Calculated properties

[PBEsol] Ge2SSeTe2 (C2, no. 5): elastic Debye temperature = 159.5 K
[PBEsol] CsTlK2I4 (P2/m, no. 10): elastic Debye temperature = 107.8 K
[PBEsol] AgCd2GaSe4 (I-42m, no. 121): elastic Debye temperature = 194.8 K
[PBEsol] Ba3SrN4Cl2 (P1): elastic Debye temperature = 255.3 K
[HSE12] Ca2HFCl2 (P-4m2, no. 115): elastic Debye temperature = 384.0 K
[PBEsol] BeZn3SeTe3 (Amm2, no. 38): elastic Debye temperature = 257.2 K
[PBEsol] Ta2TiVSi4 (Pmm2, no. 25): elastic Debye temperature = 392.0 K
[PBEsol] LuScAl4S8 (C2/m): elastic Debye temperature = 344.9 K
[SG4] Na4BaAs2 (R-3m, no. 166): elastic Debye temperature = 250.7 K
[PBEsol] Cs2KNaOAt2 (Immm): elastic Debye temperature = 93.71 K
[HSE06] Y4FeRuNi2 (I4/mmm, no. 139): elastic Debye temperature = 352.6 K
[PET-OMat-S+D3(BJ) (machine-learned potential)] BeZnTe2 (Pmc2_1, no. 26): elastic Debye temperature = 262.2 K
[PET-OMat-S (machine-learned potential)] scandium(III) selenide (C2/m, no. 12): elastic Debye temperature = 300.9 K
[PBEsol] bismuth niobate (Cm, no. 8): elastic Debye temperature = 287.6 K
[HSE06] W2B3 (Imm2, no. 44): elastic Debye temperature = 664.5 K
[HSE06] MgY2SnN4 (I-42m): elastic Debye temperature = 372.7 K
[PET-MAD-S 1.6 (machine-learned potential)] Cd3HgS3Te (Cm, no. 8): elastic Debye temperature = 174.8 K
[HISS] Ag2PbGeCl6 (R3, no. 146): elastic Debye temperature = 106.2 K
[PET-OMAD-S (machine-learned potential)] GeSi4 (C2/m, no. 12): elastic Debye temperature = 484.7 K
[PBEsol] VIrAl2 (P4/mmm): elastic Debye temperature = 401.8 K
[HSE06] Zr2InZn (P4/mmm): elastic Debye temperature = 276.6 K
[PBEsol] HfTiNbSn (P4mm, no. 99): elastic Debye temperature = 296.8 K
[PBEsol] TaNb3AsN3 (Pmm2, no. 25): elastic Debye temperature = 480.6 K
[PBEsol] Rb2AuCl (R-3m, no. 166): elastic Debye temperature = 119.6 K
[PBEsol] Ba4Hf3SnO12 (P4/mmm, no. 123): elastic Debye temperature = 486.1 K
[PBEsol] SrGaAlS4 (P4/nbm, no. 125): elastic Debye temperature = 315.2 K
[PBEsol] Ca3RhC4 (C2/m, no. 12): elastic Debye temperature = 397.1 K
[PBEsol] Rb2AuAgS2 (C2/m): elastic Debye temperature = 115.9 K
[PET-MAD-S 1.6 (machine-learned potential)] Ga3AlBSb5 (Imm2, no. 44): elastic Debye temperature = 288.2 K
[PBEsol] TlInMo2O8 (P-3m1, no. 164): elastic Debye temperature = 222.5 K
[r2SCAN] WC-type osmium monoboride: elastic Debye temperature = 574.3 K
[vdW-DF2] KNaPH (P3m1, no. 156): elastic Debye temperature = 258.2 K